Pt<sub>5</sub>Al<sub>3</sub> (space group Pbam, No. 55), Pb dopant on an Al site (next to 4 Al and 8 Pt), 1 in every 12 substituted by PBEsol => average DOS within approximately ±0.4 eV of the Fermi level 0.310 states/eV per atom
Mg<sub>4</sub>PbP<sub>2</sub>As<sub>2</sub> (space group P4/mmm, No. 123), neutral F at an interstitial site, supercell of 36 atoms by PBEsol (remark: doubtful) => average DOS within approximately ±0.4 eV of the Fermi level 0.509 states/eV per atom
SrFe4Sb12 (space group Im-3) by r²SCAN (remark: doubtful) => average DOS within approximately ±0.4 eV of the Fermi level 0.372 states/eV per atom, spin polarisation in the vicinity of the Fermi level -80.78 %
Ta5NbC6 (space group P2/m), Ti substituting for Ta (site 3 of 3), 1 in 10 by PBE => average DOS within approximately ±0.4 eV of the Fermi level 0.323 states/eV per atom
Nb<sub>6</sub>AlSiC<sub>4</sub> (space group P-6m2, No. 187), Cl dopant on a C site (site 2 of 2), 1 in every 16 substituted by r²SCAN => average DOS within approximately ±0.4 eV of the Fermi level 0.386 states/eV per atom
Pt<sub>2</sub>Ge<sub>3</sub> (space group Pnma, No. 62) by PBEsol => average DOS within approximately ±0.4 eV of the Fermi level 0.261 states/eV per atom
Pt<sub>2</sub>S<sub>2</sub>SeTe (space group Pm, No. 6) by optB88-vdW (remark: doubtful: the k-mesh, or the interpolation on it, may be too coarse) => average DOS within approximately ±0.4 eV of the Fermi level 0.267 states/eV per atom
TiNb<sub>3</sub>C<sub>2</sub>N<sub>2</sub> (space group P3m1, No. 156), Hf dopant on a Nb site (site 5 of 6), dopant: Hf, 5.56% by PBEsol => average DOS within approximately ±0.4 eV of the Fermi level 0.534 states/eV per atom
WRuIr2O8 (space group Cmmm), neutral O vacancy (next to 1 Ir, 1 Ru and 1 W), 24-atom cell by revTPSS => average DOS within approximately ±0.4 eV of the Fermi level 0.339 states/eV per atom
Ta<sub>2</sub>Nb<sub>4</sub>N<sub>3</sub> (space group C2/m, No. 12) by PBEsol => average DOS within approximately ±0.4 eV of the Fermi level 0.401 states/eV per atom, mixing enthalpy with respect to P-31m Nb<sub>2</sub>N and P-31m Ta<sub>2</sub>N -4.140 meV atom⁻¹
Zr<sub>3</sub>Ti<sub>3</sub>NiAl<sub>2</sub> (space group Amm2, No. 38) by PBE => average DOS within approximately ±0.4 eV of the Fermi level 1.092 states/eV per atom
Hf<sub>3</sub>VSi<sub>4</sub>Ge<sub>4</sub> (space group C222, No. 21) by LAK => average DOS within approximately ±0.4 eV of the Fermi level 0.271 states/eV per atom
WAu<sub>3</sub> (space group Fm-3m, No. 225) by r²SCAN (remark: doubtful) => average DOS within approximately ±0.4 eV of the Fermi level 0.793 states/eV per atom
Al<sub>2</sub>WMo<sub>3</sub> (space group P2/m, No. 10) by PBE => average DOS within approximately ±0.4 eV of the Fermi level 0.641 states/eV per atom
ZrW<sub>2</sub> (space group I4<sub>1</sub>/amd, No. 141), ε<sub>biaxial</sub> = -2.4%, strain plane (001) by PBEsol => average DOS within approximately ±0.4 eV of the Fermi level 0.488 states/eV per atom
HfTi<sub>2</sub>Nb<sub>3</sub>C<sub>3</sub>N<sub>3</sub> (space group Cm, No. 8) by PBEsol => average DOS within approximately ±0.4 eV of the Fermi level 0.322 states/eV per atom
HfTiSi4 (space group P-1), neutral O interstitial, 36-atom cell by r²SCAN => average DOS within approximately ±0.4 eV of the Fermi level 0.268 states/eV per atom
WSiC<sub>2</sub> (space group P3m1, No. 156) by PBEsol => average DOS within approximately ±0.4 eV of the Fermi level 0.387 states/eV per atom
NbAsP (space group C2/m, No. 12), O dopant on a P site, 1 in every 12 substituted by PBEsol => average DOS within approximately ±0.4 eV of the Fermi level 0.215 states/eV per atom
Ti<sub>8</sub>C<sub>5</sub> (space group R-3m, No. 166) by r²SCAN => average DOS within approximately ±0.4 eV of the Fermi level 0.457 states/eV per atom
ScAlAs<sub>2</sub> (space group R-3m, No. 166), Zn dopant on an Al site, 1 in every 7 substituted by PBE => average DOS within approximately ±0.4 eV of the Fermi level 0.224 states/eV per atom
Ir<sub>4</sub>PdPtNi<sub>2</sub>Si<sub>8</sub> (space group Cm, No. 8) by PBE => average DOS within approximately ±0.4 eV of the Fermi level 0.260 states/eV per atom, mixing enthalpy with respect to Pm Ir<sub>2</sub>PtNiSi<sub>4</sub> and Pm Ir<sub>2</sub>PdNiSi<sub>4</sub> -0.344 meV atom⁻¹
beta-Sn (space group I41/amd), Pb substituting for Sn, 12.5% Pb by PW91 => average DOS within approximately ±0.4 eV of the Fermi level 0.538 states/eV per atom
1T-PtSe2 (space group P-3m1), S substituting for Se, 1 in 18 by optB88-vdW => average DOS within approximately ±0.4 eV of the Fermi level 0.242 states/eV per atom